At the HSE12s level, the Fe-Ru-Zn compound Fe3RuZn12 (Amm2) (remark: not the ground state; doubtful: it includes the strain energy of another functional's geometry) shows a ΔH_mix relative to RuZn3 (I4/mmm) and FeZn3 (I4/mmm) of -31.15 meV atom⁻¹.